DFT results

formula, system, theory, remark, initial-state ΔBE(In 1s) vs. the In mean in the defect-free film [eV], initial-state In 1s core-level binding energy shift relative to the same atom in the defect-free structure [eV]
amorphous InGaZnO_x (In/Ga/Zn molar ratio 1/1/2), "In atom (with a share of the trapped electrons; neighbours O at 2.14, 2.14 and 2.29 Å; nearest metal Zn at 2.63 Å; 3.89 Å from the defect) at interstitial H (charge -1; as a hydroxyl; nearest metals Zn at 2.3 Å, Zn at 2.4 Å, In at 2.5 Å, Zn at 2.8 Å and Zn at 3.1 Å)", r2SCAN meta-GGA, "not checked against measurements; a learned potential made the glass; metals trap two of the electrons, and in HSE06 such forms are almost never as stable as charge +1; without the cell's charged background, about 0.2 eV higher per unit of positive charge; with the core hole its sign may differ", 0.33, 0.02